Simulation summary

With DFT-HSE06, we obtain for MnW5Si2 in #115 (remark: doubtful: a missing or small moment may come from starting with too little spin, or none) a formation energy per atom of 0.2 eV/atom.
With r2SCAN+D3(BJ), we obtain for Zn6SeS5 in #157 a formation energy per atom of -1.0 eV/atom.
With OFR2, we obtain for AlNbO4 in #216 a formation energy per atom of -2.8 eV/atom.
Calculations on RuPdGaAl in #216 with DFT (LDA) yield a formation energy per atom of -0.6 eV/atom.
With rev-vdW-DF2, we obtain for GaSiS in #166 a formation energy per atom of -0.5 eV/atom.
Calculations on Rb5NaH6 in #189 with optB88-vdW yield a formation energy per atom of -0.1 eV/atom.
With r2SCAN+SOC, we obtain for Ag2ZnPbS4 in #82 a formation energy per atom of -0.4 eV/atom.
Calculations on Sn2BiSbSe5 in #160 with r2SCAN+rVV10 yield a formation energy per atom of -0.4 eV/atom.
With DFT-HSE06, we obtain for TaPbP in #129 a formation energy per atom of 0.3 eV/atom.
Calculations on Hf2TiSiO8 in #35 with DFT-r2SCAN yield a formation energy per atom of -3.3 eV/atom.
With DFT-PBEsol, we obtain for Os4Si3Ge in #146 a formation energy per atom of -0.3 eV/atom.
Calculations on AgAuCdGeTe4 in #82 with SevenNet-l3i5 (machine-learned potential) yield a formation energy per atom of -0.2 eV/atom.
Calculations on Hf2TiSeS5 in #1 with HSE06+D3(BJ) yield a formation energy per atom of -1.7 eV/atom.
With DFT-r2SCAN, we obtain for Sc3Bi2AgSe8 in #160 a formation energy per atom of -1.2 eV/atom.
Calculations on HgPb3STe3 in R3m with DFT-r2SCAN yield a formation energy per atom of -0.3 eV/atom.
Calculations on scheelite-type ScVO4 in #88 with RPA@r2SCAN yield a formation energy per atom of -3.0 eV/atom.
Calculations on K3La3S3Te2Se in #8 with SevenNet-0 (machine-learned potential) yield a formation energy per atom of -1.8 eV/atom.
With SevenNet-0 (machine-learned potential), we obtain for Cu4InAu3Sn4 in #121 a formation energy per atom of 0.0 eV/atom.
Calculations on Ga2InNSb2 in #44 with r2SCAN+SOC yield a formation energy per atom of -0.1 eV/atom.
Calculations on HfTaNi4Si4 in #65 with WC yield a formation energy per atom of -0.7 eV/atom.
With DFT-PBEsol, we obtain for PtGeSi in #129 a formation energy per atom of -0.4 eV/atom.
With rVV10, we obtain for Pb2CdO2Cl2 in #12 a formation energy per atom of -1.4 eV/atom.
Calculations on GaAl3As2PSb in #8 with DFT (LDA) yield a formation energy per atom of -0.4 eV/atom.
Calculations on MnCd3O4 in #47 with DFT-HSE06 (remark: not the ground state) yield a formation energy per atom of -1.2 eV/atom.